DFT results

At the r²SCAN level, the (011) surface plane of open-framework silicon (Si24) (Si termination above Si and Si) shows a surface relaxation Δz of the outer Si atoms (relative to the slab center, outward positive) of -0.35 angstrom. According to r²SCAN, the (101) surface of Hf2In (space group I4/mmm) (ending in half a plane of In over Hf) has a surface relaxation Δz of the outer In atoms (relative to the slab center, outward positive) of -0.09 angstrom. At the r²SCAN level, the (103) surface plane of O6Sc2Sr3 (space group I4/mmm, No. 139) (Sr termination above 2 O) shows a surface relaxation Δz of the outer Sr atoms (relative to the slab center, outward positive) of -0.42 angstrom. At the r²SCAN level, the (101) surface plane of chalcopyrite As2BeGe (half a plane of As termination above Be) shows a surface relaxation Δz of the outer As atoms (relative to the slab center, outward positive) of -0.13 angstrom. At the r²SCAN level, the (100) surface plane of silver orthosilicate (space group P4_2/n, No. 86) (Ag (out of AgO) termination above O (out of AgO), Ag, O, Si, O, Ag, AgO, AgO and Ag) shows a surface relaxation Δz of the outer Ag atoms (relative to the slab center, outward positive) of -0.80 angstrom. At the r²SCAN+rVV10 level, the (10-11) surface plane of HfSb2Sr (space group R-3m, No. 166) (half a plane of Sr termination above Sb) shows a surface relaxation Δz of the outer Sr atoms (relative to the slab center, outward positive) of -0.05 angstrom. According to r²SCAN, the (100) surface of Y2HfIr3 (space group P4/mmm) (ending in half a plane of Ir over Y2Hf) has a surface relaxation Δz of the outer Ir atoms (relative to the slab center, outward positive) of -0.39 angstrom. At the r²SCAN level, the (110) surface plane of GdLuO3 (space group Pnma, No. 62) (Gd (out of GdO) termination above O, O (out of GdO), O, 2 Lu, O, GdO, O, O, GdO and O) shows a surface relaxation Δz of the outer Gd atoms (relative to the slab center, outward positive) of -0.36 angstrom. At the r²SCAN level, the (100) surface plane of GePtSr (space group P2_13, No. 198) (Pt termination above Sr) shows a surface relaxation Δz of the outer Pt atoms (relative to the slab center, outward positive) of -0.56 angstrom. According to r²SCAN+U, the (010) surface plane of F3O5V3 (space group Cc, No. 9) (F termination above F and 2 O) has a surface relaxation Δz of the outer F atoms (relative to the slab center, outward positive) of -0.17 angstrom. At the r²SCAN level, the (010) surface plane of GaLa2N3 (space group C2/c, No. 15) (half a plane of Ga4N2 termination above La2N3) shows a surface relaxation Δz of the outer Ga atoms (relative to the slab center, outward positive) of -0.26 angstrom and a surface relaxation Δz of the outer N atoms (relative to the slab center, outward positive) of 0.04 angstrom. According to r²SCAN, the (101) surface plane of Fe7N2Sn (space group P4/mmm, No. 123) (half a plane of FeSn termination above Fe2N) has a surface relaxation Δz of the outer Fe atoms (relative to the slab center, outward positive) of -0.35 angstrom and a surface relaxation Δz of the outer Sn atoms (relative to the slab center, outward positive) of 0.11 angstrom. According to r²SCAN, the (110) surface plane of NbSi6Ti2 (space group C222, No. 21) (half a plane of Ti termination above 2 Si) has a surface relaxation Δz of the outer Ti atoms (relative to the slab center, outward positive) of -0.14 angstrom. At the r²SCAN+rVV10 level, the (021) surface plane of HfS4Sr2 (space group Pbam, No. 55) (half a plane of S termination above half a plane of S and Sr) shows a surface relaxation Δz of the outer S atoms (relative to the slab center, outward positive) of -1.30 angstrom. According to r²SCAN, the (010) surface of Sr2Ga2O5 (space group Pbca) (ending in Sr over half a plane of Sr and O) has a surface relaxation Δz of the outer Sr atoms (relative to the slab center, outward positive) of -0.28 angstrom. At the r²SCAN+rVV10 level, the (001) surface of C8H4O4Sn (space group C2) (ending in H over H and C) shows a surface relaxation Δz of the outer H atoms (relative to the slab center, outward positive) of 0.08 angstrom. At the r²SCAN level, the (101) surface plane of BaGd2O5Pd (space group P4/mbm, No. 127) (Gd termination above 2 O) shows a surface relaxation Δz of the outer Gd atoms (relative to the slab center, outward positive) of -0.26 angstrom. According to r²SCAN, the (11-20) surface plane of Ba3CaO6Ru (space group R-3c, No. 167) (2 Ba termination above 2 O) (remark: The ionisation energy lies outside the usual range, so it may be wrong) has a surface relaxation Δz of the outer Ba atoms (relative to the slab center, outward positive) of -0.19 angstrom. According to r²SCAN, the (10-11) surface of Ba3In(BO3)3 (space group R-3) (ending in half a plane of InO2 over 2 O) has a surface relaxation Δz of the outer In atoms (relative to the slab center, outward positive) of -0.22 angstrom. At the r²SCAN level, the (10-12) surface of CaBe2As2 (space group P-3m1) (ending in As over Be) shows a surface relaxation Δz of the outer As atoms (relative to the slab center, outward positive) of 0.01 angstrom. According to r²SCAN+rVV10, the (100) surface plane of BiMgSbSr2 (space group Cmc2_1, No. 36) (BiMgSbSr2 termination above BiMgSbSr2) has a surface relaxation Δz of the outer Sb atoms (relative to the slab center, outward positive) of 0.16 angstrom, a surface relaxation Δz of the outer Mg atoms (relative to the slab center, outward positive) of -0.02 angstrom and a surface relaxation Δz of the outer Bi atoms (relative to the slab center, outward positive) of 0.05 angstrom. According to r²SCAN, the (10-11) surface plane of Al3Gd (space group R-3m, No. 166) (half a plane of GdAl termination above Gd) has a surface relaxation Δz of the outer Gd atoms (relative to the slab center, outward positive) of -0.07 angstrom and a surface relaxation Δz of the outer Al atoms (relative to the slab center, outward positive) of -0.42 angstrom. At the r²SCAN level, the (010) surface plane of ordered Sr0.5Ca0.5Ge (space group Pmc2_1, No. 26) (SrGe termination above CaGe) shows a surface relaxation Δz of the outer Ge atoms (relative to the slab center, outward positive) of -0.10 angstrom and a surface relaxation Δz of the outer Sr atoms (relative to the slab center, outward positive) of 0.13 angstrom. At the r²SCAN level, the (10-11) surface of Pd3Pb2Se2 (space group R-3m) (ending in half a plane of PdPb over Se) shows a surface relaxation Δz of the outer Pd atoms (relative to the slab center, outward positive) of -0.33 angstrom and a surface relaxation Δz of the outer Pb atoms (relative to the slab center, outward positive) of -0.32 angstrom.